bcc elemental iron in Im-3m, No. 229 by DFT (r2SCAN) -> K_0 174 GPa [lab value: bulk modulus = 168.3 GPa (isothermal)]
orthorhombic Pr2TiO5 in Pnma, No. 62 by DFT (r2SCAN) -> K_0 134 GPa
Ba2FeZrO6 in Fm-3m by r2SCAN+U -> K_0 151 GPa
La5Mg2Ru3 in I213 by DFT (r2SCAN) -> K_0 56 GPa
BiCuO2 in P21/m by r2SCAN+rVV10 -> K_0 56 GPa
tetragonal MgCo2Ga2 in P4/m, No. 83 by DFT (r2SCAN) -> K_0 116 GPa
monoclinic Ca3Zn4Ge2 in C2/m, No. 12 by DFT (r2SCAN) -> K_0 52 GPa
K2CuP2O7 in P-421m by DFT (r2SCAN) -> K_0 53 GPa
monoclinic calcium pyrovanadate in C2/m, No. 12 by DFT (r2SCAN) -> K_0 79 GPa
hexagonal HfPtGa in P-62m, No. 189 by DFT (r2SCAN) -> K_0 178 GPa
monoclinic Bi2MgMnO6 in P21/c, No. 14 by r2SCAN+U -> K_0 118 GPa
monoclinic In3SbTe6 in P21/m, No. 11 by r2SCAN+rVV10 -> K_0 25 GPa
meyerhofferite (CaB3O3(OH)5·H2O) by r2SCAN+rVV10 -> K_0 41 GPa
EuAl3(BO3)4 in C2 by DFT (r2SCAN) -> K_0 197 GPa
ScZnGa in P63/mmc by DFT (r2SCAN) -> K_0 91 GPa
monoclinic BaIr4Se8 in C2/m, No. 12 by DFT (r2SCAN) -> K_0 98 GPa
Li2CuO2 in Immm by DFT (r2SCAN) -> K_0 100 GPa
trigonal Sr3CrNb2O9 in P-3m1, No. 164 by r2SCAN+U -> K_0 181 GPa
tetragonal TiMn2Ga5 in I4/mmm, No. 139 by DFT (r2SCAN) -> K_0 97 GPa
rhombohedral Ba4SrCa2 in R-3m, No. 166 by DFT (r2SCAN) -> K_0 11 GPa
tetragonal Ag3Ni2F7 in I4/mmm, No. 139 by r2SCAN+U -> K_0 90 GPa
HfZr4Zn in P4/mmm by DFT (r2SCAN) -> K_0 93 GPa
cubic Ba2DyBiO6 in Fm-3m, No. 225 by DFT (r2SCAN) -> K_0 131 GPa
ZnInGaTe2S2 in P1 by r2SCAN+rVV10 -> K_0 39 GPa
orthorhombic Sc4Ni3Rh in Pmmm, No. 47 by DFT (r2SCAN) -> K_0 124 GPa
orthorhombic GST-124 in Pbam, No. 55 by r2SCAN+rVV10 -> K_0 20 GPa
trigonal V4Fe3Ru2 in P-3m1, No. 164 by DFT (r2SCAN) -> K_0 198 GPa
Mg2PtGa8 in P4/mmm by DFT (r2SCAN) -> K_0 70 GPa
orthorhombic Cs2SnF4 in Cmcm, No. 63 by DFT (r2SCAN) -> K_0 12 GPa
tetragonal YSc2ZnN in P4/mmm, No. 123 by DFT (r2SCAN) -> K_0 102 GPa
orthorhombic MgPd2Al5 in Immm, No. 71 by DFT (r2SCAN) -> K_0 91 GPa
orthorhombic Sr4Ag3Al in Pmm2, No. 25 by DFT (r2SCAN) -> K_0 28 GPa